Task: estimate the LDA result for MoTi5 (space group P-3m1).
Answer: density of states within about 0.2 eV of the Fermi level 1.707 states/eV per atom

Q: What does r2SCAN give for SnHgCl6 (space group R-3)?
A: The density is 4.321 g/cm³, the mean distance to the nearest neighbour is 2.490 Å, the lattice constant a is 6.361 Å, the lattice constant c is 17.51 Å and the mean distance from the Hg site to its 6 nearest neighbours is 2.695 Å.